{"formula": "skutterudite iridium triphosphide", "xc": "r2SCAN meta-GGA", "compression modulus [GPa]": 183}
{"formula": "GdO4Ru", "sg": "C2/c", "xc": "r2SCAN meta-GGA", "compression modulus [GPa]": 164}